DFT results

Crystal & Symmetry & System & Functional & Remark & Defect formation energy [eV] \\
\hline
trigonal K3O9PbTa2 & No. 164 & neutral K-site vacancy (V_K) (site 1 of 2), 30-atom cell, from the pure elements & AM05 & doubtful: it includes the strain energy of another functional's geometry & 4.6 \\
monoclinic S8Sn2TiW & No. 12 & neutral S self-interstitial (S_i), 24-atom cell, from the pure elements & r2SCAN+SOC & doubtful: it includes the strain energy of another functional's geometry & 2.7 \\